{"compound": "LuNi4As2", "space_group": "P4_2/mnm", "method": "DFT (r2SCAN)", "resistivity times mean free path along worst axis [×10⁻¹⁶ Ω m²]": 23.8}
{"compound": "ZrTaSn", "space_group": "I4/mmm", "method": "DFT (r2SCAN)", "resistivity times mean free path along worst axis [×10⁻¹⁶ Ω m²]": 20.7}
{"compound": "Mn3Cr3S8", "space_group": "R-3m", "method": "DFT (r2SCAN)", "resistivity times mean free path along worst axis [×10⁻¹⁶ Ω m²]": 87.0, "spin polarisation of current [%]": 100}
{"compound": "Sc3HfZr4", "space_group": "Pmn2_1", "method": "DFT (r2SCAN)", "resistivity times mean free path along worst axis [×10⁻¹⁶ Ω m²]": 30.7}
{"compound": "BaPt2Ge2", "space_group": "C2/c", "method": "DFT (r2SCAN)", "resistivity times mean free path along worst axis [×10⁻¹⁶ Ω m²]": 39.2}
{"compound": "Ir2SnSi2", "space_group": "I4/mmm", "method": "DFT (r2SCAN)", "resistivity times mean free path along worst axis [×10⁻¹⁶ Ω m²]": 24.7}
{"compound": "ScCo6Ge6", "space_group": "P-62m", "method": "DFT (r2SCAN)", "resistivity times mean free path along worst axis [×10⁻¹⁶ Ω m²]": 57.7}
{"compound": "Y4Ag3Al", "space_group": "P4/mmm", "method": "DFT (r2SCAN)", "resistivity times mean free path along worst axis [×10⁻¹⁶ Ω m²]": 20.0}
{"compound": "MgCo4Al8", "space_group": "I4/mmm", "method": "DFT (r2SCAN)", "resistivity times mean free path along worst axis [×10⁻¹⁶ Ω m²]": 20.2, "spin polarisation of current [%]": 10}
{"compound": "Mg2Ir2Ge", "space_group": "C2/c", "method": "DFT (r2SCAN)", "resistivity times mean free path along worst axis [×10⁻¹⁶ Ω m²]": 116}
{"compound": "SrSnP", "space_group": "P4/nmm", "method": "r²SCAN+rVV10", "resistivity times mean free path along worst axis [×10⁻¹⁶ Ω m²]": 80.0}
{"compound": "BaRhGa2", "space_group": "Cmcm", "method": "DFT (r2SCAN)", "resistivity times mean free path along worst axis [×10⁻¹⁶ Ω m²]": 31.1}